Computed values

| Compound | Space group | Method | Result |
|---|---|---|---|
| Mg3(AsO4)2 | P21/c, No. 14 | r2SCAN meta-GGA | electron density of states mass 0.46 m_e; effective density of conduction states at 300 K 7.9e+18 per cm³; distance to the next conduction band 1.75 eV; hole mass 8.9 m_e; hole density of states mass 20 m_e; effective density of valence states at 300 K 2.2e+21 per cm³ |
| FrRbSO4 | P3m1 | r2SCAN meta-GGA | electron density of states mass 0.43 m_e; effective density of conduction states at 300 K 7e+18 per cm³; distance to the next conduction band 1.54 eV; hole mass 7.7 m_e; hole density of states mass 9.1 m_e; effective density of valence states at 300 K 6.9e+20 per cm³ |
| C8H14N4O4 | P-1, No. 2 | r2SCAN+rVV10 | electron density of states mass 5.2 m_e; effective density of conduction states at 300 K 2.9e+20 per cm³; distance to the next conduction band 0.25 eV; hole mass 29 m_e; hole density of states mass 15 m_e; effective density of valence states at 300 K 1.4e+21 per cm³ |
| Cs2RbPuCl6 | P21/c, No. 14 | r2SCAN+rVV10 | electron density of states mass 19 m_e; effective density of conduction states at 300 K 2.1e+21 per cm³; distance to the next conduction band of its spin 0.00 eV; distance to the conduction bottom of the other spin 1.64 eV; hole density of states mass 22 m_e; effective density of valence states at 300 K 2.6e+21 per cm³ |
| C17H13BrN4O2 | P-1 | r2SCAN+rVV10 | electron density of states mass 4.1 m_e; effective density of conduction states at 300 K 2.1e+20 per cm³; distance to the next conduction band 0.05 eV; hole mass 9.0 m_e; hole density of states mass 8.5 m_e; effective density of valence states at 300 K 6.2e+20 per cm³ |
| C6H9ClN2 | P-1, No. 2 | r2SCAN+rVV10 | electron density of states mass 4.3 m_e; effective density of conduction states at 300 K 2.2e+20 per cm³; distance to the next conduction band 0.06 eV; hole mass 2.6 m_e; hole density of states mass 2.8 m_e; effective density of valence states at 300 K 1.1e+20 per cm³ |
| C11H11CuNO7 | P-1, No. 2 | r2SCAN+rVV10 | electron density of states mass 21 m_e; effective density of conduction states at 300 K 2.5e+21 per cm³; distance to the next conduction band of its spin 0.00 eV; hole density of states mass 22 m_e; effective density of valence states at 300 K 2.6e+21 per cm³; distance to the next valence band of its spin 0.00 eV |
| C14H12Br2O2 | P-1, No. 2 | r2SCAN+rVV10 | electron density of states mass 9.3 m_e; effective density of conduction states at 300 K 7.1e+20 per cm³; distance to the next conduction band 0.14 eV; hole mass 4.8 m_e; hole density of states mass 4.8 m_e; effective density of valence states at 300 K 2.6e+20 per cm³ |
| FrLiMgPo2 | I-4m2 | r2SCAN+rVV10 | electron density of states mass 0.15 m_e; effective density of conduction states at 300 K 1.4e+18 per cm³; distance to the next conduction band 1.13 eV; hole mass 1.5 m_e; hole density of states mass 4.5 m_e; effective density of valence states at 300 K 2.4e+20 per cm³ |
| C14H22N8O12 | P-1, No. 2 | r2SCAN+rVV10 | electron density of states mass 6.6 m_e; effective density of conduction states at 300 K 4.2e+20 per cm³; distance to the next conduction band 0.14 eV; hole mass 45 m_e; hole density of states mass 14 m_e; effective density of valence states at 300 K 1.3e+21 per cm³ |
| NaCrHf2F11 | P-1, No. 2 | r2SCAN+U | electron density of states mass 16 m_e; effective density of conduction states at 300 K 1.6e+21 per cm³; distance to the next conduction band of its spin 0.70 eV; distance to the conduction bottom of the other spin 0.73 eV; hole mass 21 m_e; hole density of states mass 14 m_e |
| CaRuF6 | R-3, No. 148 | r2SCAN meta-GGA | electron density of states mass 14 m_e; effective density of conduction states at 300 K 1.3e+21 per cm³; distance to the next conduction band of its spin 0.00 eV; distance to the conduction bottom of the other spin 1.81 eV; hole mass 14 m_e; hole density of states mass 8.1 m_e |
| RbAmCl6 | C2/m, No. 12 | r2SCAN+rVV10 | electron density of states mass 5.5 m_e; effective density of conduction states at 300 K 3.2e+20 per cm³; distance to the next conduction band of its spin 0.08 eV; hole mass 3.5 m_e; hole density of states mass 6.7 m_e; effective density of valence states at 300 K 4.3e+20 per cm³ |
| Tl4La3NpS8 | R-3m, No. 166 | r2SCAN+rVV10 | electron density of states mass 1.9 m_e; effective density of conduction states at 300 K 6.6e+19 per cm³; distance to the next conduction band of its spin 0.05 eV; hole mass 3.8 m_e; hole density of states mass 6.2 m_e; effective density of valence states at 300 K 3.8e+20 per cm³ |
| Tl2MgHfO6 | R3, No. 146 | r2SCAN meta-GGA | electron density of states mass 0.31 m_e; effective density of conduction states at 300 K 4.4e+18 per cm³; distance to the next conduction band 2.07 eV; hole mass 3.4 m_e; hole density of states mass 5.4 m_e; effective density of valence states at 300 K 3.2e+20 per cm³ |
| Zn2VIO7 | Pc, No. 7 | r2SCAN meta-GGA | electron density of states mass 2.5 m_e; effective density of conduction states at 300 K 9.8e+19 per cm³; distance to the next conduction band 0.11 eV; hole mass 3.5 m_e; hole density of states mass 5.6 m_e; effective density of valence states at 300 K 3.3e+20 per cm³ |
| RbAs4O6At | P6/mmm, No. 191 | r2SCAN+rVV10 | electron density of states mass 0.44 m_e; effective density of conduction states at 300 K 7.2e+18 per cm³; distance to the next conduction band 0.13 eV; hole mass 0.87 m_e; hole density of states mass 2.4 m_e; effective density of valence states at 300 K 9.3e+19 per cm³ |
| BaLaMgNbO6 | F-43m, No. 216 | r2SCAN meta-GGA | electron density of states mass 5.9 m_e; effective density of conduction states at 300 K 3.6e+20 per cm³; distance to the next conduction band 0.21 eV; hole mass 2.1 m_e; hole density of states mass 7.4 m_e; effective density of valence states at 300 K 5e+20 per cm³ |
| Rb2NaMgCl5 | Cmc21 | r2SCAN+rVV10 | electron density of states mass 0.43 m_e; effective density of conduction states at 300 K 7.1e+18 per cm³; distance to the next conduction band 0.62 eV; hole mass 4.0 m_e; hole density of states mass 7.9 m_e; effective density of valence states at 300 K 5.6e+20 per cm³ |
| CaPb2TeO6 | P21/c | r2SCAN meta-GGA | electron density of states mass 1.2 m_e; effective density of conduction states at 300 K 3.3e+19 per cm³; distance to the next conduction band 0.00 eV; hole mass 2.5 m_e; hole density of states mass 4.0 m_e; effective density of valence states at 300 K 2e+20 per cm³ |
| TlAg2RhBr6 | R-3, No. 148 | r2SCAN+rVV10 | electron density of states mass 2.0 m_e; effective density of conduction states at 300 K 7.2e+19 per cm³; distance to the next conduction band 0.17 eV; hole mass 2.1 m_e; hole density of states mass 4.9 m_e; effective density of valence states at 300 K 2.7e+20 per cm³ |
| SrInMoF6 | P-31c, No. 163 | r2SCAN+U | electron density of states mass 0.59 m_e; effective density of conduction states at 300 K 1.1e+19 per cm³; distance to the next conduction band of its spin 0.70 eV; distance to the conduction bottom of the other spin 0.05 eV; hole mass 1.9 m_e; hole density of states mass 1.9 m_e |
| LiInSnF6 | P-31c, No. 163 | r2SCAN meta-GGA | electron density of states mass 0.64 m_e; effective density of conduction states at 300 K 1.3e+19 per cm³; distance to the next conduction band 1.09 eV; hole mass 1.3 m_e; hole density of states mass 1.9 m_e; effective density of valence states at 300 K 6.8e+19 per cm³ |
| BiSeAt | P3m1, No. 156 | r2SCAN+rVV10 | electron density of states mass 0.55 m_e; effective density of conduction states at 300 K 1e+19 per cm³; distance to the next conduction band 0.78 eV; hole mass 0.73 m_e; hole density of states mass 3.8 m_e; effective density of valence states at 300 K 1.8e+20 per cm³ |
| GdScH2Cl4 | P-6m2 | r2SCAN+rVV10 | electron density of states mass 7.0 m_e; effective density of conduction states at 300 K 4.6e+20 per cm³; distance to the next conduction band of its spin 0.00 eV; hole mass 3.8 m_e; hole density of states mass 4.9 m_e; effective density of valence states at 300 K 2.7e+20 per cm³ |
| NaNbO3 | Pmn21 | r2SCAN meta-GGA | electron density of states mass 0.78 m_e; effective density of conduction states at 300 K 1.7e+19 per cm³; distance to the next conduction band 0.18 eV; hole mass 3.6 m_e; hole density of states mass 6.5 m_e; effective density of valence states at 300 K 4.1e+20 per cm³ |
| Ba2ScO3F | I4mm, No. 107 | r2SCAN meta-GGA | electron density of states mass 0.57 m_e; effective density of conduction states at 300 K 1.1e+19 per cm³; distance to the next conduction band 0.47 eV; hole mass 2.4 m_e; hole density of states mass 4.6 m_e; effective density of valence states at 300 K 2.5e+20 per cm³ |
| Rb2NpCl6 | Fm-3m, No. 225 | r2SCAN+rVV10 | electron density of states mass 6.9 m_e; effective density of conduction states at 300 K 4.6e+20 per cm³; distance to the next conduction band of its spin 0.00 eV; distance to the conduction bottom of the other spin 0.49 eV; hole mass 9.7 m_e; hole density of states mass 8.6 m_e |
| K3AgO2 | Ibam, No. 72 | r2SCAN meta-GGA | electron density of states mass 0.75 m_e; effective density of conduction states at 300 K 1.6e+19 per cm³; distance to the next conduction band 1.12 eV; hole mass 8.5 m_e; hole density of states mass 9.7 m_e; effective density of valence states at 300 K 7.6e+20 per cm³ |
| C16H12N4O2S | P-1, No. 2 | r2SCAN+rVV10 | electron density of states mass 5.2 m_e; effective density of conduction states at 300 K 3e+20 per cm³; distance to the next conduction band 0.01 eV; hole mass 1.2 m_e; hole density of states mass 3.3 m_e; effective density of valence states at 300 K 1.5e+20 per cm³ |
| LiTlThSe3 | Cmcm | r2SCAN+rVV10 | electron density of states mass 0.91 m_e; effective density of conduction states at 300 K 2.2e+19 per cm³; distance to the next conduction band 0.12 eV; hole mass 0.92 m_e; hole density of states mass 1.4 m_e; effective density of valence states at 300 K 4.1e+19 per cm³ |
| Ca3Fe2Ga2O10 | Pc | r2SCAN+U | electron density of states mass 1.6 m_e; effective density of conduction states at 300 K 5.1e+19 per cm³; distance to the next conduction band of its spin 0.22 eV; distance to the conduction bottom of the other spin 1.05 eV; hole mass 1.3 m_e; hole density of states mass 2.7 m_e |